According to DFT (PBEsol), Co2CaSi2N (space group I4/mmm) has an elastic stiffness constant C33 of 333.5 GPa, an elastic stiffness constant C44 of 62.07 GPa, a Poisson's ratio from the Hill-averaged bulk and shear moduli of 0.335, a polycrystalline longitudinal sound velocity of 7.029 km s⁻¹, a polycrystalline transverse sound velocity of 3.505 km s⁻¹ and a Debye temperature derived from elastic moduli of 493.2 K. According to r2SCAN meta-GGA, the (010) surface plane of CuRh5Y6 (space group Cmmm) (7.2 Å film) (remark: doubtful) has a DOS within ~0.2 eV of E_F of 0.612 states/eV per atom. At the MACE-MPA-0 (machine-learned potential) level, Al4CuIr3 (space group P4/mmm) (remark: without LO-TO splitting) shows a highest phonon wavenumber at q = 0 (without LO–TO splitting) of 381 cm⁻¹. At the r2SCAN meta-GGA level, a film with its surfaces parallel to the (001) planes of PtNi2F8 (about 8 Å thick (on the ordered crystal's own axes), with Br for the outermost F) shows a net spin moment of 0.4 μ_B/atom. According to DFT (PBEsol), substitutional Nb on the Np site in Al3Np (space group Pm-3m) (1 in 8) (remark: not the ground state) has a cell length a of 4.177 Å, an average of the 12 shortest interatomic distances from the doping site of 2.904 Å and a volumetric strain based on volume per atom of -2.476 %. At the HSE06 hybrid DFT level, RuZn3CaO6 (space group R-3c) shows a net spin moment of 0.2 μ_B/atom. At the DFT (PBEsol) level, the (100) surface of La2Ni2Ga (space group P4/mbm) (10.8 Å film) shows a surface formation energy of 1.2 J/m2. At the HSE06 hybrid DFT level, NiCoIr2 (space group I-4m2) (remark: doubtful: it includes the strain energy of another functional's geometry) shows a heat of formation of 0.3 eV atom⁻¹. At the HSE03 level, Hf2Zr2NbN5 (space group I4mm) shows a DOS within ~0.2 eV of E_F of 0.266 states/eV per atom. According to GAM, GaCr2N (space group R3m) has a net spin moment of 0.9 μ_B/atom. At the DFT (PBEsol) level, the (110) surface plane of TcRb2Cl2I4 (space group C2/m) (18.3 Å film) shows an electron work function of 5.2 eV. At the DFT (PBEsol) level, the (11-20) surface of ScAgSn (space group P-6m2) (7.0 Å film) shows a surface formation energy of 1.2 J/m2. At the r2SCAN meta-GGA level, Bi2CuTi4 (space group I4/mcm) shows a cell length a of 10.64 Å, a lattice constant c of 4.821 Å, a ρ of 8.186 g/cm^3, a mean distance to the closest neighbouring atom of 2.665 Å and a minimum nearest-neighbour distance of 2.410 Å. At the SevenNet-l3i5 (machine-learned potential) level, AlAuNb (space group P-6m2) shows a heat of formation of -0.3 eV atom⁻¹. At the r²SCAN+rVV10 level, substitutional Cl on the Se site (site 4 of 4) in CrTa2Se4Te2 (space group P3m1) (6.25% Cl) shows a DOS within ~0.4 eV of E_F of 0.463 states/eV per atom, a spin polarization near the Fermi level of 3.60 % and a largest local spin magnetic moment μ_spin of 2.987 μB. According to HSE06 hybrid DFT, the (110) surface plane of Zn2PAt (space group I-42d) (4.2 Å film) has an ionisation energy of 6.2 eV.